First-principles data

* Ca3Sc4O8 (Cmcm): r2SCAN formation energy from the elements -3.4 eV per atom
* Sn2GeS6 (P-31m): HSE06+D3 formation energy from the elements -0.4 eV per atom
* BaCe2O2Te2 (I4/mmm): r2SCAN formation energy from the elements -2.8 eV per atom
* ordered Rb0.5Na0.5AlTe2 (P4/mcc): r2SCAN+rVV10 formation energy from the elements -0.9 eV per atom
* GaAl3Se4 (P3m1): HSE06 formation energy from the elements -0.8 eV per atom
* Sc8N7 (Fm-3m): PBEsol formation energy from the elements -2.0 eV per atom
* Y2Fe3Al (R-3m): r2SCAN formation energy from the elements -0.1 eV per atom
* palladium disulfide (C2/c): r2SCAN+rVV10 formation energy from the elements -0.3 eV per atom [measured: PdS2 (Pbca): formation enthalpy = -18.7 kcal/mol (298 K)]
* Rh3Zn2Al (Cmmm): r2SCAN formation energy from the elements -0.7 eV per atom
* Rb5AlO4 (Pnma): r2SCAN formation energy from the elements -1.8 eV per atom
* Lu2Hf5N8 (I4/mmm): r2SCAN formation energy from the elements -1.9 eV per atom
* Al2GeO5 (I41/amd): HSE06 formation energy from the elements -2.6 eV per atom